Calculated properties

Task: estimate the transition-state theory on ωB97M-V//r²SCAN+rVV10 result for the reaction O-H* + HfCp(OMe)3 → O-Hf(C5H5)(OMe)2* + MeOH (HfCp(OMe)3 = (cyclopentadienyl)trimethoxohafnium) at a full inhibitor layer of bis(dimethylamino)dimethylsilane (bound by SiMe2(NMe2)2 + H* → SiC4H12N* + C2H7N; 1.7 per nm²) on amorphous HfO2 with 6.7 OH per nm² (1.19 nm² cell, gas at 10 Pa) (remark: not checked against measurements; from a constrained structure, not a true saddle; includes a rearrangement of the surface; one patch of a glass that a learned potential made; the top may be a constrained point on the way into the layer; with estimated vibrations).
Answer: log10 of the rate constant from the adsorbed state in s⁻¹ at 250 °C 0.2

Task: estimate the DFT (LDA) result for wurtzite AlN with Mg on 16.7% of the cation sites and Ta on 8.33% of the cation sites ((0001) film at +3% biaxial strain, one quasi-random Al36Mg8Ta4N48 cell, single domain) (remark: the same calculation in r2SCAN+rVV10 missed its lab check).
Answer: out-of-plane d33,f of a substrate-clamped film 17.87 pm/V

Q: What does rev-vdW-DF2 give for atomic H on CH3-precovered Ir(111) (7.8 CH3/nm²) (slab area 1.03 × 10⁻¹⁴ cm² per cell) (remark: this method missed its lab check on clean surfaces)?
A: The energy of formation from H2(g) is -0.28 eV and the change in adsorbate binding energy from the clean surface (positive = weakened, negative = strengthened) is 0.22 eV.

Q: What does DFT-PBEsol give for a perovskite cell of 4 SrTiO3 units with 1 of its strontium atoms replaced by barium ((110)-oriented Pm film, misfit strain um = 0%, pseudocubic lattice vectors ordered a ≤ b) (remark: not checked against measurements; for one orientation of the dopants)?
A: The cell parameter a is 3.919 angstrom, the b is 3.919 angstrom, the lattice constant c is 3.918 angstrom, the volume per f.u. is 60.18 Å3, the mean metal–anion–metal bridging angle between octahedra is 174.7 ° and the maximum deviation from 90° of the angles between lattice vectors is 0.1 °.

Q: What does DFT-r2SCAN give for missing O atom with 2 H atoms added, near the boundary of amorphous HfO2 on amorphous InGa3Zn2O8 (depth in a-HfO2 = 1.0 Å, relative to interface 1) (remark: one site in one model; one charge is only metastable; the passivant doesn't stay bonded at the defect; includes a wider rearrangement of the stack; the same calculation in HSE06 missed its lab check)?
A: The Fermi level above the amorphous InGa3Zn2O8 VBM at which charge states +4 and +3 have equal formation energy is 4.26 eV and the Fermi level above the amorphous InGa3Zn2O8 VBM at which charge states +4 and +2 have equal formation energy is 2.09 eV.

Q: What does DFT-r2SCAN give for a Ga atom (bonded to 4 O; 3.43 Å from the defect) at an O vacancy holding one H (charge -1; as H on metal; the missing O was bonded to 1 In and 2 Ga; nearest metals Ga at 1.7 Å, In at 1.8 Å, Ga at 2.3 Å, Ga at 3.2 Å and Ga at 3.3 Å) in amorphous multicomponent oxide with In, Ga and Zn cations in a mole ratio of 1:4:1 (remark: not checked against measurements; a learned potential made the glass; metals trap two of the electrons, and in HSE06 such forms are almost never as stable as charge +1; without the cell's charged background, about 0.2 eV higher per unit of positive charge; with the core hole its sign may differ)?
A: The Ga 1s BE shift (initial state only) vs. mean Ga BE of the defect-free film is 0.28 eV and the change in the atom's initial-state Ga 1s binding energy on introducing the defect is 0.03 eV.

Task: estimate the BEEF-vdW on rescaled rev-vdW-DF2 geometries result for S in place of one Si atom in the top plane of the Si-terminated tetragonal WSi2(112) surface (S relaxes off the site) (remark: the same calculation in rev-vdW-DF2 missed its lab check on pure metals).
Answer: S_Si defect formation energy with chemical potentials from gas-phase H2S minus H2 for S and the elemental solid for Si -0.57 eV and E_seg (vs. equivalent site 4.4 Å deep, negative when this site is preferred) -1.84 eV

Q: What does r²SCAN+rVV10 give for indium- and fluorine-doped TiO2 anatase (2 In in place of titanium and 2 F in place of oxygen in 8 formula units) (lowest in energy of the arrangements tried, relaxed to σij = 0, P-421m space group) (remark: not checked against measurements)?
A: The calculated VBM–CBM gap is 2.52 eV.

Task: estimate the HSE06 ΔSCF on r²SCAN geometries result for a-InGaZnO4 (pristine, quenched model 5) (remark: such values missed their lab check; a learned potential made the glass).
Answer: avg. O 1s − In 3d BE separation shift (sample minus In2O3 crystal) 0.07 eV, Δ(ΔBE) vs. crystalline β-Ga2O3 (mean O 1s BE minus mean Ga 2p BE) -0.19 eV and avg. O 1s − Zn 2p BE separation shift (sample minus ZnO crystal) -0.27 eV

Q: What does r²SCAN-D4//PBE0-D3(BJ) give for the gas-phase reaction Co(CO)3(NO) → Co(CO)3 + NO (remark: not checked against measurements; the functionals disagree widely; the program warned about an electronic state)?
A: The bond dissociation energy at 298 K (as an enthalpy) is 264.5 kJ/mol.

Q: What does LDA on r²SCAN+rVV10 geometries give for Si replacing Al at the 180° (21-30) DW in wurtzite-phase AlN (IDB* wall with kinks 2½ cells apart that move as it steps, under +4% biaxial strain transverse to the polar axis, one defect of charge +1 per 83 Å² of wall) (remark: not checked against measurements; uncorrected for its images' field, which can attract the wall)?
A: The activation energy of the single wall step that crosses the defect, taken in the easier direction is 1.112 eV, the domain-wall step barrier through the defect, harder direction is 1.114 eV, the maximum cumulative energy rise as the domain wall passes the defect, easier direction is 1.174 eV and the maximum cumulative energy rise as the domain wall passes the defect, harder direction is 1.221 eV.

Task: estimate the transition-state theory on rev-vdW-DF2//r²SCAN+rVV10 result for the reaction OH* + Hacac → acac* + H2O (Hacac = acetylacetone (enol)) on amorphous Al2O3 with 7.2 OH/nm² (surface cell area 1.11 nm², p = 10 Pa) (remark: this method missed its lab check on sticking probabilities; one patch of a glass that a learned potential made; other bonds change too; the slab has a lower form).
Answer: log10 of the net rate per site in s⁻¹ at 150 °C, for this reaction in the absence of competing ones 3.3, log10 of the net rate per site in s⁻¹ at 250 °C, for this reaction in the absence of competing ones 3.0, log10 of the net rate per site in s⁻¹ at 350 °C, for this reaction in the absence of competing ones 2.6 and log10 of the net rate per site in s⁻¹ at 450 °C, for this reaction in the absence of competing ones 2.2

Q: What does vdW-DF2 give for WF6 on an otherwise clean Pt(111) surface (molecular adsorption, coverage 0.94 nm⁻²) (remark: the same calculation in r2SCAN+rVV10 missed its lab check)?
A: The electronic adsorption energy ΔE_ads, exothermic negative is -0.33 eV.

Q: What does HSE06 (relaxed in HSE06) give for an O vacancy occupied by two H in amorphous Ga-Zn oxide with Ga:Zn = 1:5 (avg. over sites) (remark: a learned potential made the glass; not checked against measurements)?
A: The energy of reaction per H for incorporation of H from H2 gas into the vacancy, q = 0 before and 0 after filling, EF at CBM (negative = exothermic) is -0.02 eV and the energy of reaction per H for incorporation of H from H2 gas into the vacancy, q = +2 before and 0 after filling, EF at CBM (negative = exothermic) is -0.47 eV.

Task: estimate the harmonic transition-state theory on optB88-vdW//rev-vdW-DF2 result for PtCl2(CO)2_ads + H_ads → PtCl(CO)2_ads + HCl_ads over PtSi(011) with Si termination (cell axes b < a < c) (remark: the same calculation in rev-vdW-DF2 missed its lab check on barriers; a bond is so stretched that an adsorbate may be little more than its pieces; further bonds break past the saddle).
Answer: log10 of the reverse rate constant in s⁻¹ at 300 °C, per site at unit coverages 10.9

Q: What does r²SCAN-D4/SMD//B3LYP-D4 give for HF-induced splitting of GeF3-SnH3 (GeSn model cluster) at its Ge–Sn bond under aqueous conditions (3 additional explicit H₂O, etchant at 1 mol L⁻¹, associative reaction path) (remark: this method missed its lab check)?
A: The Gibbs free energy barrier at 25 °C (largest rise from the reactants or any preceding minimum) is 158.7 kJ/mol and the log10 of the per-bond transition state theory rate in s⁻¹ at 25 °C in 1 M etchant is -15.0.

Q: What does harmonic transition-state theory on r²SCAN+rVV10//rev-vdW-DF2 give for the reaction TiCp(NH)* → TiCpN* + H* on N/Ti-terminated TiN(100) (remark: the same calculation in rev-vdW-DF2 missed its lab check on barriers; the barrier may be too low, as DFT didn't follow the whole path)?
A: The log10(k1/s⁻¹), forward step, T = 200 °C is 1.5, the log10(k1/s⁻¹), forward step, T = 300 °C is 3.4, the log10(k1/s⁻¹), forward step, T = 400 °C is 4.8 and the log10 of the reverse rate constant in s⁻¹ at 300 °C, per site at unit coverages is 10.5.

Task: estimate the r²SCAN+rVV10 result for wurtzite GaN with Mg on 4.17% of the cation sites and O on 4.17% of the anion sites (stress-free, one quasi-random Ga46Mg2N46O2 cell, uniform polarization reversal through the layered hexagonal structure).
Answer: c-axis spontaneous polarization, half the polarization change on switching 130.9 μC cm⁻², mean anion travel with respect to the cation sublattice 1.269 angstrom and Z* of an anion averaged over its travel -2.92 e

Q: What does r²SCAN-D4//ωB97X-D3(BJ) give for the gas-phase dissociative electron attachment e⁻ + TiCl2(NEtMe) → TiCl(NEtMe) + Cl⁻ (remark: not checked against measurements)?
A: The 0 K thermochemical limit for the reaction is 1.40 eV.

Task: estimate the harmonic transition-state theory on r²SCAN+rVV10//rev-vdW-DF2 result for the fragmentation of adsorbed CHCHCHCCH into CHCHCH and CHC adspecies on Si-terminated TaSi2(10-12) (remark: the same calculation in rev-vdW-DF2 missed its lab check on barriers).
Answer: log10(k1/s⁻¹), forward step, T = 200 °C -0.5, log10(k1/s⁻¹), forward step, T = 300 °C 1.9, log10(k1/s⁻¹), forward step, T = 400 °C 3.6 and log10 of the reverse rate constant in s⁻¹ at 300 °C, per site at unit coverages -6.9

Task: estimate the DFT-r2SCAN result for a Ga atom (bonded to 4 O; 3.49 Å from the defect) at an O vacancy holding one H (charge -1; as H on metal; the missing O was bonded to 1 In and 3 Zn; nearest metals Zn at 1.6 Å, Zn at 1.8 Å, In at 2.0 Å, Zn at 2.1 Å and Zn at 3.5 Å) in amorphous In-Ga-Zn oxide (In:Ga:Zn = 1:1:4) (remark: such values missed their lab check; a learned potential made the glass; it may ionize in a larger cell; metals trap two of the electrons, and in HSE06 such forms are almost never as stable as charge +1).
Answer: nuclear quadrupole coupling constant C_Q of ⁷¹Ga 15.8 MHz and electric-field-gradient (EFG) asymmetry η 0.55

Task: estimate the HISS result for a complex of one oxygen vacancy and 2 additional hydrogen atoms near the boundary between an amorphous Al2O3 film and bixbyite-phase In2O3(001) (depth in a-Al2O3 = 5.2 Å, relative to interface 1) (remark: one site in one model; the passivant doesn't stay bonded at the defect; includes a wider rearrangement of the stack; the same calculation in HSE06 missed its lab check).
Answer: charge-transition level (+4/+2) above the valence band edge of bixbyite In2O3 2.95 eV

Task: estimate the r²SCAN+rVV10 result for H atom adsorbed on bare RuAl(110) (areal density of adsorbates: 1.00 nm⁻²).
Answer: total Bader charge summed over the adsorbate atoms, net of nuclear charge -0.40 e, adsorbate-induced work-function shift, Δφ 0.00 eV and magnitude of the net Hirshfeld spin moment on the adsorbate 0.00 μ_B

Task: estimate the transition-state theory on optB88-vdW//r²SCAN+rVV10 result for MoO2Cl2 adsorbed on a full inhibitor layer of 3-hexyne (bound by hexyne → C6H9* + ½ H2; 3.4 per nm²), less one molecule per cell, on bare W(110) (1.48 nm² cell, gas at 10 Pa) (remark: not checked against measurements; with estimated vibrations).
Answer: base-10 logarithm of the equilibrium fractional coverage of the intact adsorbate at 400 °C, without reactions 0.0